r²SCAN gives orthorhombic VNiKSe3 in Cmcm, #63 a theoretical energy band gap of 0.00 eV.